Simulation summary

tetragonal zirconium(IV) silicate [I4$_1$/amd, #141], La$_{Zr}$ / r2SCAN / unpaired electron number in the q = 0 state 1 / unpaired electron number in the q = -1 state 0.0
sphalerite (zinc monosulfide), Si$_{S}$ / r2SCAN (remark: the spin is unsure) / unpaired electron number in the q = +4 state 0.0 / unpaired electron number in the q = 0 state 2 / unpaired electron number in the q = -1 state 1 / unpaired electron number in the q = -2 state 0.0 / on-site magnetic moment of Si in the 0 charge state, integrated over the PAW sphere 0.38 μB